Computed values

Compound & Space group & System & Method & Remark & Result \\
\hline
GdPdSb & P63mc & (10-10) surface, ending in PdSb over 2 Gd & r²SCAN & - & surface energy 1.24 J m-2 \\
MgSO4 & Pnma & F on O's site, site 4c at 0.12 0.25 0.77 & r²SCAN with HSE06 band edges & - & number of unpaired spins in charge state +1 0.00; number of unpaired spins in charge state 0 1; number of unpaired spins in charge state -1 0.00 \\
MgSeO4 & Cmcm & Cu on Mg's site & r²SCAN with HSE06 band edges & - & ε(+/0) − E$_{v}$ 1.06 eV; E$_{c}$ − ε(+/0) 4.28 eV; ε(0/-) − E$_{v}$ 3.83 eV; E$_{c}$ − ε(0/-) 1.51 eV \\
BaPt$_{4}$As$_{6}$ & C2/c & (001) face, outermost layer half a plane of BaPt$_{2}$, subsurface As, from the bulk band edges & r²SCAN & - & E$_{vac}$ − E$_{VBM}$ 3.86 eV \\
NiAs-type MgTe & P63/mmc & Sm on Mg's site, in the growth that favours it most & r²SCAN+rVV10 with HSE06 band edges & - & ΔH$_{f}$ (E$_{F}$ = E$_{VBM}$ + E$_{g}$/2) -0.26 eV \\
C$_{14}$H$_{14}$N$_{12}$O$_{6}$Zn & P-1 & sulfur replacing oxygen, atomic position 2i: 0.06, 0.77, 0.06 & r²SCAN+rVV10 with HSE06 band edges & - & number of unpaired spins in charge state +1 1; number of unpaired spins in charge state 0 0.00 \\
CaAuBi & F-43m & dilute Co solute & r²SCAN+rVV10 & it replaces Au & solution enthalpy at the solid solubility limit 1.19 eV; change in volume on solute incorporation -7.4 Å³ per solute atom; magnetic moment of the solute atom 1.8 Bohr magnetons \\
InSbO4 & P21/c & interstitial O, in the growth that favours it most & r²SCAN with HSE06 band edges & further charges may be stable & ΔE$_{f}$(q = +1) with the Fermi energy at the VBM 2.43 eV; ΔE$_{f}$(q = 0) with the Fermi energy at the VBM 3.39 eV; ΔE$_{f}$(q = -1) with the Fermi energy at the VBM 6.51 eV; ΔE$_{f}$(q = -2) with the Fermi energy at the VBM 9.70 eV \\
Li$_{2}$(OH)I & Pnma & iodine interstitial & r²SCAN with HSE06 band edges & - & ZPL (e⁻ capture at q = 0) 3.48 eV; reorganisation energy λ for electron capture by a centre of charge 0 0.97 eV; ⟨ħω⟩ (e⁻ capture, initial q = 0) 36 meV; classical electron capture barrier for charge state 0 1.61 eV; peak emission energy E$_{em}$ for electron capture at charge 0 (if radiative) 2.50 eV; FWHM at 300 K of the luminescence from electron capture by a centre of charge 0 0.57 eV \\
YAu$_{0.767}$Mg$_{0.233}$ & Pm-3m & random-alloy phase & r²SCAN & - & average Y–Mg nearest-neighbor distance 3.22 angstrom; average Y–Au nearest-neighbor distance 3.13 angstrom \\
wurtzite AlN & P63mc & Li on Al's site next to Y on Al's site & PBE0 & - & ε(-/2-) − E$_{v}$ 2.29 eV \\
monoclinic Cu$_{2}$GeS$_{3}$ & - & sulfur interstitial, in the growth limit that most favours this defect & r²SCAN with HSE06 band edges & further charges may be stable & ΔH$_{f}$ (E$_{F}$ = E$_{VBM}$ + E$_{g}$/2) 2.64 eV \\